| Crystal | Symmetry | System | Functional | Result |
|---|---|---|---|---|
| Nb$_{5}$Si$_{3}$ | Fmmm | niobium-site lead (4-fold site), site fraction 1/20 | DFT-HSE06 | average DOS within approximately ±0.4 eV of the Fermi level 0.350 states/eV per atom |
| Al$_{5}$Co$_{2}$ | P6$_{3}$/mmc | aluminum-site cadmium (next to 10 Al and 3 Co), site fraction 1/20 | DFT-HSE06 | average DOS within approximately ±0.4 eV of the Fermi level 0.224 states/eV per atom |
| Hf3ZrCo4 | R-3m | neutral Co-on-Zr antisite, 32-atom cell | r²SCAN+rVV10 | average DOS within approximately ±0.4 eV of the Fermi level 0.419 states/eV per atom; spin polarization around the Fermi energy 63.72 %; net μ$_{spin}$ per cell 17.24 μB; maximum local spin moment 2.149 μB |
| LaSrTeSe | R3m | neutral vacancy on the selenium sublattice, 28-atom simulation cell | DFT-PBEsol | average DOS within approximately ±0.4 eV of the Fermi level 0.519 states/eV per atom |